First-principles data

CHCHCHCHC/Mo(321) adsorption system by rev-vdW-DF2 → shortest interfacial C–Mo bond, adsorbate C to surface Mo 2.06 angstrom, shortest interfacial H–Mo bond, adsorbate H to surface Mo 1.96 angstrom, longest C–C bond in the adsorbed species 1.47 angstrom, d_max(C-H) within the adsorbate 1.17 angstrom